First-principles data

monoclinic ordered Hf₀.₅Ti₀.₅Se₂ (#4) | B1WC (remark: doubtful: it includes the strain energy of another functional's geometry) | mixing energy relative to HfSe₂ and TiSe₂ in the P21/c structure 13.38 meV atom⁻¹